At the r2SCAN+rVV10 level, SrSn3Sb4 (Pnma) shows a bulk modulus B0 of 35 GPa. At the r2SCAN+rVV10 level, Cs2HgSnSe4 (P42/mcm, no. 132) shows a bulk modulus B0 of 30 GPa.